{"formula": "interstitial O at the Σ3 (111)[1-10] symmetric tilt grain boundary in CsCl-type NiAl", "case": "boundary loaded with 1.76 solute atoms per nm²", "xc": "DFT (r2SCAN)", "remark": "not checked against measurements", "ΔE_seg, most stable site, referenced to the like site in bulk NiAl (negative for binding) [eV]": -1.41}